| Crystal | System | Method | Remark | E_th (thermochemical, 0 K) [eV] |
|---|---|---|---|---|
| gas-phase ion-pair formation e⁻ + SbCl3(NHMe2) → SbCl2(NHMe2)⁺ + Cl⁻ + e⁻ | - | CCSD(T)//ωB97X-D3(BJ) | not checked against measurements | 6.01 |
| gas-phase dissociative electron attachment e⁻ + TiCl3(dmae) → TiCl2(dmae)⁻ + Cl | dmae: 2-dimethylaminoethoxo | B2GP-PLYP-D3(BJ)//ωB97X-D3(BJ) | not checked against measurements | 3.00 |
| gas-phase dissociative electron attachment e⁻ + Hf(NMe2)3(OSiH3) → Hf(NMe2)2(OSiH3) + NMe2⁻ | - | B2GP-PLYP-D3(BJ)//ωB97X-D3(BJ) | not checked against measurements | 3.73 |
| gas-phase dissociative ionization e⁻ + AlMe2(NC4H8) → AlMe(NC4H8) + CH3⁺ + 2 e⁻ | ligand: pyrrolidino | r²SCAN-D4//ωB97X-D3(BJ) | not checked against measurements | 13.44 |
| gas-phase electron-impact dissociative ionization of TiCl4·THF to neutral TiCl4 + THF⁺, with 2 electrons outgoing | thf: tetrahydrofuran | PBE0-D3(BJ)//ωB97X-D3(BJ) | not checked against measurements | 9.61 |
| gas-phase dissociative electron attachment e⁻ + LaCl2(OSiMe3) → LaCl2⁻ + OSiMe3 | - | ωB97M-V//ωB97X-D3(BJ) | not checked against measurements | 4.53 |
| gas-phase dissociative ionization e⁻ + PMe2(NEtMe) → PMe(NEtMe) + CH3⁺ + 2 e⁻ | - | CCSD(T)//ωB97X-D3(BJ) | not checked against measurements | 12.76 |
| gas-phase dissociative ionization e⁻ + Nb(O)Et3 → Nb(O)Et2⁺ + C2H5 + 2 e⁻ | - | B2GP-PLYP-D3(BJ)//ωB97X-D3(BJ) | not checked against measurements | 9.06 |
| gas-phase ion-pair formation e⁻ + LaCp2(SH) → LaCp(SH)⁺ + Cp⁻ + e⁻ | - | B2GP-PLYP-D3(BJ)//ωB97X-D3(BJ) | not checked against measurements | 7.82 |
| gas-phase dissociative ionization e⁻ + Sb(NEtMe)2(OH) → Sb(NEtMe)(OH) + NEtMe⁺ (rearranged) + 2 e⁻ | - | r²SCAN-D4//ωB97X-D3(BJ) | not checked against measurements | 7.53 |
| gas-phase dissociative electron attachment e⁻ + BMe2(dmae) → BMe2⁻ + dmae | dmae: 2-dimethylaminoethoxo | B2GP-PLYP-D3(BJ)//ωB97X-D3(BJ) | not checked against measurements | 5.99 |
| gas-phase dissociative electron attachment e⁻ + P(NEtMe)2(OH) → P(NEtMe)(OH) + NEtMe⁻ | - | r²SCAN-D4//ωB97X-D3(BJ) | not checked against measurements | 2.21 |
| gas-phase ion-pair formation e⁻ + Ge(hmds)(OH) → Ge(OH)⁺ + hmds⁻ + e⁻ | hmds: bis(trimethylsilyl)amido | PBE0-D3(BJ)//ωB97X-D3(BJ) | not checked against measurements | 8.29 |
| gas-phase ion-pair formation e⁻ + Se(SMe)2 → Se(SMe)⁻ + SMe⁺ (rearranged) + e⁻ | - | PBE0-D3(BJ)//ωB97X-D3(BJ) | not checked against measurements | 8.40 |
| gas-phase dissociative electron attachment e⁻ + CrO2(OH)(OtBu) → CrO2(OH) + OtBu⁻ | - | B2GP-PLYP-D3(BJ)//ωB97X-D3(BJ) | not checked against measurements; the double hybrid and the other functionals disagree; spin-contaminated | 4.31 |
| gas-phase dissociative electron attachment e⁻ + Ru(CO)4(py) → Ru(CO)3(py)⁻ + CO | py: pyridine | r²SCAN-D4//ωB97X-D3(BJ) | not checked against measurements | 0.02 |
| gas-phase dissociative electron attachment e⁻ + GeMe3(OSiH3) → GeMe2(OSiH3) + CH3⁻ | - | CCSD(T)//ωB97X-D3(BJ) | not checked against measurements | 3.44 |
| gas-phase dissociative electron attachment e⁻ + MgCp(SMe) → MgCp⁻ + SMe | - | CCSD(T)//ωB97X-D3(BJ) | not checked against measurements | 2.34 |
| the gas-phase dissociative electron attachment e⁻ + Ge(dmae)2 → Ge(dmae)⁻ (rearranged) + dmae | dmae: 2-dimethylaminoethoxo | PBE0-D3(BJ)//ωB97X-D3(BJ) | not checked against measurements | 3.66 |
| gas-phase ion-pair formation e⁻ + InMe2(SiCl3) → InMe2⁺ + SiCl3⁻ + e⁻ | - | CCSD(T)//ωB97X-D3(BJ) | not checked against measurements | 5.78 |
| gas-phase dissociative ionization e⁻ + Y(NHMe)3 → Y(NHMe)2 + NHMe⁺ (rearranged) + 2 e⁻ | - | PBE0-D3(BJ)//ωB97X-D3(BJ) | not checked against measurements | 9.73 |
| gas-phase ion-pair formation e⁻ + BMe2(OPh) → BMe(OPh)⁺ + CH3⁻ + e⁻ | - | B2GP-PLYP-D3(BJ)//ωB97X-D3(BJ) | not checked against measurements | 10.05 |
| the gas-phase dissociative ionization e⁻ + Pt(MeCp)Me2(NH2) → PtMe2(NH2)⁺ + MeCp + 2 e⁻ | - | PBE0-D3(BJ)//ωB97X-D3(BJ) | not checked against measurements | 9.76 |
| gas-phase dissociative ionization e⁻ + CoCp(CO)(SMe2) → CoCp(SMe2) + CO⁺ + 2 e⁻ | - | r²SCAN-D4//ωB97X-D3(BJ) | not checked against measurements; a ground state's spin is unsure | 15.84 |